compound, space group, case, functional, result
C22H14N2O2S, C2/c, -0.8% biaxial strain in the (100) plane, r2SCAN+D3(BJ), longest O–neighbour distance in the first coordination sphere 1.434 Å; lattice strain Δd/d0 of the (100) planes 0.552 %
C8H4Cl2N2, "C2/c, no. 15", at 2 GPa, HSE06+D3(BJ), calculated minimum direct energy gap 3.392 eV